Computed values

r²SCAN predicts that ZnS (zinc sulfide) (F-43m) (sheared along [11-2] on (111), cell otherwise free to relax) has a distance between the Zn-S neighbours that the load stretches most (at 38.5% shear strain) of 2.411 Å, a distance between the Zn-S neighbours that the load stretches most (at 42% shear strain) of 2.425 Å, a distance between the Zn-S neighbours that the load stretches most (at 45.5% shear strain) of 2.441 Å, a distance between the Zn-S neighbours that the load stretches most (at 49% shear strain) of 2.458 Å, a distance between the Zn-S neighbours that the load stretches most (at 52.5% shear strain) of 2.479 Å and a distance between the Zn-S neighbours that the load stretches most (at 56% shear strain) of 2.498 Å.